First-principles data

[DFT (PBEsol)] Ni5Ge (Cmmm), (100) surface, 3.5 Å film: DOS within ~0.2 eV of E_F = 1.515 states/eV per atom, spin polarization near E_F = -48.85 %, highest spin moment of any atom = 0.366 μ_B
[r2SCAN+SOC] LaAl (No. 63), Cd substitutional on Al (4-fold site), dopant: Cd, 12.5%: DOS within ~0.4 eV of E_F = 0.613 states/eV per atom
[DFT-LDA] B2 ruthenium monosilicide, Fe substitutional on Si, substituted fraction x = 1/16: DOS within ~0.4 eV of E_F = 0.295 states/eV per atom, spin polarization near E_F = -26.58 %, net spin magnetization integrated over the cell = 4.005 μ_B, highest spin moment of any atom = 2.933 μ_B
[DFT (PBEsol)] (100)-oriented TlNbOF4 surface (No. 5), thickness t = 13.9 Å: surface formation energy = 0.10 J m⁻²
[PET-OMat-S (machine-learned potential)] TiNbV (No. 129) (remark: without LO-TO splitting): ω_max(Γ) = 256 cm⁻¹
[HSE06 hybrid DFT] MgAg3In3 (No. 148): DOS within ~0.4 eV of E_F = 0.231 states/eV per atom
[HSE06 hybrid DFT] RuCu3Al8 (No. 221): DOS within ~0.4 eV of E_F = 0.351 states/eV per atom
[HSE06 hybrid DFT] La6Co2Pd, (11-20) film, about 14 Å thick ({10-10} on the underlying hexagonal axes): WF = 2.64 eV
[optPBE-vdW] SnCo3Ge2 (No. 191), Zn substitutional on Sn, substituted fraction x = 1/6: DOS within ~0.4 eV of E_F = 0.722 states/eV per atom
[DFT (PBEsol)] B11 TiAu (P4/nmm), (100) surface, 8.3 Å film: WF = 3.83 eV
[HSE06 hybrid DFT] (010)-oriented BaRu2Ge2 surface (No. 70), thickness t = 7.9 Å (remark: doubtful: it includes the strain energy of another functional's geometry): surface formation energy = 1.62 J m⁻²
[SOGGA] NaVF4 (No. 14), Cl substitutional on F (site 3 of 4), substituted fraction x = 1/32: net spin magnetization integrated over the cell = 16 μ_B, highest spin moment of any atom = 1.891 μ_B